First-principles data

[r2SCAN+rVV10] monoclinic Cs₂YP₂S₇ [#5]: electrons per atom (filled shells, Cs 5p) = 6.0, band centre from the valence band top (filled shells, Cs 5p) = -7.39 eV, electrons per atom (filled shells, Y 4d) = 1.7, electrons per atom (filled shells, P 3p) = 2.9, electrons per atom (filled shells, S 3p) = 4.7, band centre from the valence band top (filled shells, S 3p) = -2.11 eV
[r2SCAN] tetragonal PdPtSe₂ [#115]: electrons per atom (filled shells, Pd 4d) = 9.0, band centre from the Fermi level (filled shells, Pd 4d) = -2.38 eV, electrons per atom (filled shells, Pt 5d) = 8.8, band centre from the Fermi level (filled shells, Pt 5d) = -2.44 eV, electrons per atom (filled shells, Se 4p) = 4.3, band centre from the Fermi level (filled shells, Se 4p) = -3.66 eV
[r2SCAN] orthorhombic ZrIrPdCu [#47]: electrons per atom (filled shells, Zr 4d) = 3.0, band centre from the Fermi level (filled shells, Zr 4d) = -3.93 eV, electrons per atom (filled shells, Ir 5d) = 8.1, band centre from the Fermi level (filled shells, Ir 5d) = -3.37 eV, electrons per atom (filled shells, Pd 4d) = 9.2, band centre from the Fermi level (filled shells, Pd 4d) = -4.18 eV
[r2SCAN] tetragonal CaPtIn₅ [#123]: electrons per atom (filled shells, Pt 5d) = 9.0, band centre from the Fermi level (filled shells, Pt 5d) = -3.75 eV, electrons per atom (filled shells, In 5s) = 1.2, band centre from the Fermi level (filled shells, In 5s) = -5.59 eV, electrons per atom (filled shells, In 5p) = 2.1, band centre from the Fermi level (filled shells, In 5p) = -3.29 eV
[r2SCAN] orthorhombic La₈MgGa₂ [#71]: electrons per atom (filled shells, La 5d) = 2.4, band centre from the Fermi level (filled shells, La 5d) = -1.11 eV, electrons per atom (filled shells, La 4f) = 0.1, band centre from the Fermi level (filled shells, La 4f) = -0.76 eV, electrons per atom (filled shells, Ga 4s) = 1.2, band centre from the Fermi level (filled shells, Ga 4s) = -5.88 eV
[r2SCAN] orthorhombic ordered Mg₀.₅Zn₀.₅Ga₂ [#47]: electrons per atom (filled shells, Zn 3d) = 9.9, band centre from the Fermi level (filled shells, Zn 3d) = -7.82 eV, electrons per atom (filled shells, Ga 4s) = 1.3, band centre from the Fermi level (filled shells, Ga 4s) = -5.69 eV, electrons per atom (filled shells, Ga 4p) = 2.3, band centre from the Fermi level (filled shells, Ga 4p) = -4.03 eV
[r2SCAN+U] monoclinic Ca₂MnWO₆ [#14]: electrons per atom (filled shells, Mn 3d) = 5.2, band centre from the valence band top (filled shells, Mn 3d) = -2.37 eV, electrons per atom (filled shells, W 5d) = 3.0, band centre from the valence band top (filled shells, W 5d) = -5.56 eV, electrons per atom (filled shells, O 2p) = 5.1, band centre from the valence band top (filled shells, O 2p) = -3.60 eV
[r2SCAN+U] orthorhombic RbNi₄(PO₄)₃ [#58]: electrons per atom (filled shells, Rb 4p) = 6.0, band centre from the valence band top (filled shells, Rb 4p) = -8.77 eV, electrons per atom (filled shells, Ni 3d) = 8.2, band centre from the valence band top (filled shells, Ni 3d) = -2.87 eV, electrons per atom (filled shells, P 3p) = 1.1, band centre from the valence band top (filled shells, P 3p) = -5.74 eV
[r2SCAN] tetragonal TiNi₂Si₃ [#139]: electrons per atom (filled shells, Ti 3d) = 2.9, band centre from the Fermi level (filled shells, Ti 3d) = -1.97 eV, electrons per atom (filled shells, Ni 3d) = 8.9, band centre from the Fermi level (filled shells, Ni 3d) = -3.02 eV, electrons per atom (filled shells, Si 3p) = 3.0, band centre from the Fermi level (filled shells, Si 3p) = -4.46 eV
[r2SCAN] monoclinic Zr₆As₂S [#12]: electrons per atom (filled shells, S 3p) = 4.3, band centre from the Fermi level (filled shells, S 3p) = -6.14 eV
[r2SCAN] orthorhombic Fe₂NiGe₂ [#51]: electrons per atom (filled shells, Ge 4p) = 3.0, band centre from the Fermi level (filled shells, Ge 4p) = -4.07 eV
[r2SCAN+rVV10] Y6ScTe8 [Fm-3m]: electrons per atom (filled shells, Y 4d) = 2.2, electrons per atom (filled shells, Sc 3d) = 1.8, band centre from the Fermi level (filled shells, Sc 3d) = -2.71 eV, electrons per atom (filled shells, Te 5s) = 1.7, band centre from the Fermi level (filled shells, Te 5s) = -12.59 eV, electrons per atom (filled shells, Te 5p) = 4.6
[r2SCAN] NdZnAsO [P4/nmm]: electrons per atom (filled shells, As 4p) = 4.5, band centre from the valence band top (filled shells, As 4p) = -2.60 eV, electrons per atom (filled shells, O 2p) = 4.8, band centre from the valence band top (filled shells, O 2p) = -3.87 eV
[r2SCAN] monoclinic La₃AgAl₃ [#12]: electrons per atom (filled shells, La 5d) = 2.3, band centre from the Fermi level (filled shells, La 5d) = -1.56 eV, electrons per atom (filled shells, La 4f) = 0.1, band centre from the Fermi level (filled shells, La 4f) = -1.08 eV, electrons per atom (filled shells, Ag 4d) = 9.7, band centre from the Fermi level (filled shells, Ag 4d) = -5.27 eV
[r2SCAN] orthorhombic FeCo₆Ga₅ [#65]: electrons per atom (filled shells, Ga 4p) = 2.5, band centre from the Fermi level (filled shells, Ga 4p) = -4.48 eV
[r2SCAN+rVV10] rhombohedral Tl₄SrBr₆ [#167]: electrons per atom (filled shells, Tl 6s) = 2.0, band centre from the valence band top (filled shells, Tl 6s) = -3.64 eV, electrons per atom (filled shells, Tl 6p) = 0.8, electrons per atom (filled shells, Br 4p) = 5.5, band centre from the valence band top (filled shells, Br 4p) = -1.58 eV
[r2SCAN] rhombohedral TlAg(CO₃)₂ [#148]: electrons per atom (filled shells, C 2p) = 1.4, band centre from the valence band top (filled shells, C 2p) = -6.95 eV, electrons per atom (filled shells, O 2p) = 4.7, band centre from the valence band top (filled shells, O 2p) = -4.31 eV
[r2SCAN] tetragonal SrRu₂Zn₂B [#123]: electrons per atom (filled shells, Ru 4d) = 7.7, band centre from the Fermi level (filled shells, Ru 4d) = -2.06 eV, electrons per atom (filled shells, Zn 3d) = 10, band centre from the Fermi level (filled shells, Zn 3d) = -6.90 eV, electrons per atom (filled shells, B 2p) = 2.5, band centre from the Fermi level (filled shells, B 2p) = -3.07 eV
[r2SCAN] orthorhombic Pd₂Tl [#62]: electrons per atom (filled shells, Pd 4d) = 9.4, band centre from the Fermi level (filled shells, Pd 4d) = -2.56 eV, electrons per atom (filled shells, Tl 6s) = 1.3, band centre from the Fermi level (filled shells, Tl 6s) = -7.10 eV, electrons per atom (filled shells, Tl 6p) = 1.8, band centre from the Fermi level (filled shells, Tl 6p) = -3.44 eV
[r2SCAN] tetragonal UIrSi₃ [#107]: electrons per atom (filled shells, U 6d) = 2.7, band centre from the Fermi level (filled shells, U 6d) = -3.98 eV, electrons per atom (filled shells, U 5f) = 3.1, band centre from the Fermi level (filled shells, U 5f) = -0.60 eV, electrons per atom (filled shells, Ir 5d) = 8.0, band centre from the Fermi level (filled shells, Ir 5d) = -4.09 eV
[r2SCAN] orthorhombic La₁₁Fe₄Ga₉ [#65]: electrons per atom (filled shells, Ga 4s) = 1.2, band centre from the Fermi level (filled shells, Ga 4s) = -6.02 eV, electrons per atom (filled shells, Ga 4p) = 2.1, band centre from the Fermi level (filled shells, Ga 4p) = -1.64 eV
[r2SCAN] rhombohedral Bi₆AuO₁₂ [#148]: electrons per atom (filled shells, Bi 6s) = 1.7, band centre from the Fermi level (filled shells, Bi 6s) = -8.28 eV, electrons per atom (filled shells, Bi 6p) = 1.3, band centre from the Fermi level (filled shells, Bi 6p) = -3.76 eV, electrons per atom (filled shells, Au 5d) = 8.2, band centre from the Fermi level (filled shells, Au 5d) = -5.59 eV
[r2SCAN+U+rVV10] monoclinic RbPbCoCl₅ [#15]: electrons per atom (filled shells, Rb 4p) = 6.0, band centre from the valence band top (filled shells, Rb 4p) = -9.19 eV, electrons per atom (filled shells, Pb 6s) = 2.0, band centre from the valence band top (filled shells, Pb 6s) = -5.95 eV, electrons per atom (filled shells, Pb 6p) = 1.2, electrons per atom (filled shells, Co 3d) = 7.2
[r2SCAN] monoclinic Pt₂GeSi₂ [#11]: electrons per atom (filled shells, Si 3p) = 2.6, band centre from the Fermi level (filled shells, Si 3p) = -4.01 eV